Simulation summary

## OsSbSe in P2₁/c
GGA-PBEsol results
d_min(Se–first shell): 2.440 angstrom
longest center-to-vertex distance in the Se coordination polyhedron: 2.731 angstrom

## Hf₃ZrSe₈ in C2/m
PBE+D3(BJ) results
d_min(Se–first shell): 2.664 angstrom
longest center-to-vertex distance in the Se coordination polyhedron: 2.684 angstrom

## Zr₅Te₂Se₂ in C2/m
LDA results
d_min(Se–first shell): 2.709 angstrom
longest center-to-vertex distance in the Se coordination polyhedron: 2.832 angstrom

## Cd₅HgS₃Se₃ in Cm
GGA-PBEsol results
d_min(Se–first shell): 2.612 angstrom
longest center-to-vertex distance in the Se coordination polyhedron: 2.645 angstrom

## SnGe3Se4 in Pm
rev-vdW-DF2 results
d_min(Se–first shell): 2.562 angstrom
longest center-to-vertex distance in the Se coordination polyhedron: 2.802 angstrom

## Hg₂SSe in Cm
GGA-PBEsol results
d_min(Se–first shell): 2.640 angstrom
longest center-to-vertex distance in the Se coordination polyhedron: 2.663 angstrom

## MnSe2O6 in P21/c
r²SCAN results
d_min(Se–first shell): 1.718 angstrom
longest center-to-vertex distance in the Se coordination polyhedron: 1.738 angstrom

## Mo₄S₇Se in Pm
PBE+D3(BJ) results
d_min(Se–first shell): 2.520 angstrom
longest center-to-vertex distance in the Se coordination polyhedron: 2.522 angstrom

## ZrSnS₂Se₂ in P2/m
PBE+D3(BJ) results
d_min(Se–first shell): 2.685 angstrom
longest center-to-vertex distance in the Se coordination polyhedron: 2.745 angstrom

## Sn2Sb2Se5 in Cm
r²SCAN results
d_min(Se–first shell): 2.660 angstrom
longest center-to-vertex distance in the Se coordination polyhedron: 3.242 angstrom

## Sn2Ge2SSe3 in Pm
r2SCAN+rVV10 results
d_min(Se–first shell): 2.523 angstrom
longest center-to-vertex distance in the Se coordination polyhedron: 2.806 angstrom

## W₄S₃Se₅ in Cm
PBE+D3(BJ) results
d_min(Se–first shell): 2.525 angstrom
longest center-to-vertex distance in the Se coordination polyhedron: 2.542 angstrom

## SnGe₇Se₈ in Cm
r2SCAN+rVV10 results
d_min(Se–first shell): 2.542 angstrom
longest center-to-vertex distance in the Se coordination polyhedron: 2.769 angstrom

## Ge₂SeTe in Pmn2₁, applied [001]–[010] shear of +2.25%
r2SCAN+rVV10 results
remark: doubtful: two programs disagree under rev-vdW-DF2
d_min(Se–first shell): 2.539 angstrom

## CaMnSSe in Cm
GGA-PBEsol results
d_min(Se–first shell): 2.673 angstrom
longest center-to-vertex distance in the Se coordination polyhedron: 2.897 angstrom

## Ge2SSe in P21/m
rev-vdW-DF2 results
d_min(Se–first shell): 2.586 angstrom
longest center-to-vertex distance in the Se coordination polyhedron: 2.597 angstrom